When SiH2ICH2CH3 + Zn(C2H5)2 → SiH2(CH2CH3)2 + Zn(C2H5)I (gas-phase ligand exchange) is calculated with transition-state theory with Eckart tunneling on ωB97M-V//ωB97X-D3(BJ) (remark: not checked against measurements), the log10 of the reaction probability per collision (100 °C, high-pressure limit) is -18.4, the log10 of the reaction probability per collision (200 °C, high-pressure limit) is -16.0, the log10 of the reaction probability per collision (300 °C, high-pressure limit) is -14.4 and the log10 of the reaction probability per collision (400 °C, high-pressure limit) is -13.3.
When WOF4 + Ga(CH3)3 → WO(CH3)F3 + Ga(CH3)2F (gas-phase ligand exchange) is calculated with transition-state theory with Eckart tunneling on ωB97M-V//ωB97X-D3(BJ) (remark: not checked against measurements; a lower saddle may exist), the log10 of the reaction probability per collision (100 °C, high-pressure limit) is -7.3, the log10 of the reaction probability per collision (200 °C, high-pressure limit) is -6.9, the log10 of the reaction probability per collision (300 °C, high-pressure limit) is -6.7 and the log10 of the reaction probability per collision (400 °C, high-pressure limit) is -6.5.
We ran transition-state theory with Eckart tunneling on ωB97M-V//ωB97X-D3(BJ) on Ni(CH3)Cl + Al(CH3)3 → Ni(CH3)2 + Al(CH3)2Cl (gas-phase ligand exchange) (remark: not checked against measurements; overstated, as the saddle lies below the reactants) and found that its log10 of the reaction probability per collision (100 °C, high-pressure limit) is -1.1, its log10 of the reaction probability per collision (200 °C, high-pressure limit) is -1.9, its log10 of the reaction probability per collision (300 °C, high-pressure limit) is -2.4 and its log10 of the reaction probability per collision (400 °C, high-pressure limit) is -2.7.
When the gas-phase reaction of Sn(N(CH3)2)4 with SiH4 to form Sn(N(CH3)2)3(SiH3) and HN(CH3)2 is calculated with transition-state theory with Eckart tunneling on ωB97M-V//ωB97X-D3(BJ) (remark: not checked against measurements), the log10 of the reaction probability per collision (100 °C, high-pressure limit) is -19.4, the log10 of the reaction probability per collision (200 °C, high-pressure limit) is -15.9, the log10 of the reaction probability per collision (300 °C, high-pressure limit) is -13.6 and the log10 of the reaction probability per collision (400 °C, high-pressure limit) is -12.0.
We ran transition-state theory with Eckart tunneling on ωB97M-V//ωB97X-D3(BJ) on AlH(CH3)2 + SiF4 → AlH(CH3)F + SiF3CH3 (gas-phase ligand exchange) (remark: not checked against measurements) and found that its log10 of the reaction probability per collision (100 °C, high-pressure limit) is -9.9, its log10 of the reaction probability per collision (200 °C, high-pressure limit) is -8.9, its log10 of the reaction probability per collision (300 °C, high-pressure limit) is -8.3 and its log10 of the reaction probability per collision (400 °C, high-pressure limit) is -7.8.
We ran transition-state theory with Eckart tunneling on ωB97M-V//ωB97X-D3(BJ) on the gas-phase addition Mo((CH3)3CN)2Cl2 + BH3 → MoH(BH2NC(CH3)3)((CH3)3CN)Cl2 (remark: not checked against measurements; in ωB97M-V at 300 °C it's limited by collisions, so only an upper bound; overstated, as the saddle lies below the reactants; may be far slower at low pressure) and found that its log10 of the reaction probability per collision (100 °C, high-pressure limit) is 0.0, its log10 of the reaction probability per collision (200 °C, high-pressure limit) is 0.0, its log10 of the reaction probability per collision (300 °C, high-pressure limit) is 0.0 and its log10 of the reaction probability per collision (400 °C, high-pressure limit) is 0.0.
We ran transition-state theory with Eckart tunneling on ωB97M-V//ωB97X-D3(BJ) on the gas-phase protolysis RuCp2 + CH3CH2OH → Ru(CH3CH2O)Cp + CpH (remark: this method missed its lab check on rates) and found that its log10 of the reaction probability per collision (100 °C, high-pressure limit) is -33.6, its log10 of the reaction probability per collision (200 °C, high-pressure limit) is -27.4, its log10 of the reaction probability per collision (300 °C, high-pressure limit) is -23.4 and its log10 of the reaction probability per collision (400 °C, high-pressure limit) is -20.6.
When Pt(CH2CHCH2)2 + CH3CH2OH → Pt(CH2CHCH2)(CH3CH2O) + CH3CHCH2 (gas-phase protonolysis) is calculated with transition-state theory with Eckart tunneling on ωB97M-V//ωB97X-D3(BJ) (remark: this method missed its lab check on rates), the log10 of the reaction probability per collision (100 °C, high-pressure limit) is -14.1, the log10 of the reaction probability per collision (200 °C, high-pressure limit) is -12.3, the log10 of the reaction probability per collision (300 °C, high-pressure limit) is -11.1 and the log10 of the reaction probability per collision (400 °C, high-pressure limit) is -10.3.
When the gas-phase protolysis SiBr4 + H2O2 → SiBr3OOH + HBr is calculated with transition-state theory with Eckart tunneling on ωB97M-V//ωB97X-D3(BJ) (remark: this method missed its lab check on rates), the log10 of the reaction probability per collision (100 °C, high-pressure limit) is -17.4, the log10 of the reaction probability per collision (200 °C, high-pressure limit) is -14.7, the log10 of the reaction probability per collision (300 °C, high-pressure limit) is -13.0 and the log10 of the reaction probability per collision (400 °C, high-pressure limit) is -11.7.
When SiH2I2 + H2O2 → SiHI2OOH + H2 (gas-phase protonolysis) is calculated with transition-state theory with Eckart tunneling on ωB97M-V//ωB97X-D3(BJ) (remark: this method missed its lab check on rates), the log10 of the reaction probability per collision (100 °C, high-pressure limit) is -23.4, the log10 of the reaction probability per collision (200 °C, high-pressure limit) is -19.6, the log10 of the reaction probability per collision (300 °C, high-pressure limit) is -17.1 and the log10 of the reaction probability per collision (400 °C, high-pressure limit) is -15.3.
When the gas-phase oxidative addition Ru(PhEt) + HF → RuH(PhEt)F (PhEt: ethylbenzene) is calculated with transition-state theory with Eckart tunneling on ωB97M-V//ωB97X-D3(BJ) (ωB97X-V for some structures) (remark: this method missed its lab check on rates; needs a change of spin, so may be far slower; may be far slower at low pressure; a path in another spin may be far faster), the log10 of the reaction probability per collision (100 °C, triplet path, high-pressure limit) is -7.6, the log10 of the reaction probability per collision (200 °C, triplet path, high-pressure limit) is -6.7, the log10 of the reaction probability per collision (300 °C, triplet path, high-pressure limit) is -6.1 and the log10 of the reaction probability per collision (400 °C, triplet path, high-pressure limit) is -5.7.
When the gas-phase abstraction Ti(N(CH3)2)2Cl2 + CH3 → Ti(CH3NCH2)(N(CH3)2)Cl2 + CH4 is calculated with transition-state theory with Eckart tunneling on ωB97M-V//ωB97X-D3(BJ) (remark: not checked against measurements), the log10 of the reaction probability per collision (100 °C, high-pressure limit) is -8.6, the log10 of the reaction probability per collision (200 °C, high-pressure limit) is -7.9, the log10 of the reaction probability per collision (300 °C, high-pressure limit) is -7.3 and the log10 of the reaction probability per collision (400 °C, high-pressure limit) is -6.8.
We ran transition-state theory with Eckart tunneling on ωB97M-V//ωB97X-D3(BJ) on the gas-phase reaction CoCp2 + Si(NH2)4 → Co(NH2)Cp + Si(NH2)3(cyclo[CHCHCHCHCH]) (second reactant: a molecular model of an amino group; surface modeled: silicon nitride) (remark: not checked against measurements; another of the model's groups binds in the highest saddle, which may lie too low; needs a change of spin, so may be far slower; a path in another spin may be far faster) and found that its log10 of the reaction probability per collision (100 °C, quartet path, high-pressure limit) is -22.3, its log10 of the reaction probability per collision (200 °C, quartet path, high-pressure limit) is -18.8, its log10 of the reaction probability per collision (300 °C, quartet path, high-pressure limit) is -16.5 and its log10 of the reaction probability per collision (400 °C, quartet path, high-pressure limit) is -15.0.
We ran transition-state theory with Eckart tunneling on ωB97M-V//ωB97X-D3(BJ) on the gas-phase abstraction Ga(C2H5)3 + CF3 → Ga(CH3CH)(C2H5)2 + CHF3 and found that its log10 of the reaction probability per collision (100 °C, high-pressure limit) is -6.6, its log10 of the reaction probability per collision (200 °C, high-pressure limit) is -6.3, its log10 of the reaction probability per collision (300 °C, high-pressure limit) is -6.0 and its log10 of the reaction probability per collision (400 °C, high-pressure limit) is -5.8.
When the gas-phase protolysis Rh(cod)Cp + HBr → Rh(cod)Br + CpH (cod: 1,5-cyclooctadiene) is calculated with transition-state theory with Eckart tunneling on ωB97M-V//ωB97X-D3(BJ) (remark: this method missed its lab check on rates), the log10 of the reaction probability per collision (100 °C, high-pressure limit) is -13.3, the log10 of the reaction probability per collision (200 °C, high-pressure limit) is -11.5, the log10 of the reaction probability per collision (300 °C, high-pressure limit) is -10.3 and the log10 of the reaction probability per collision (400 °C, high-pressure limit) is -9.4.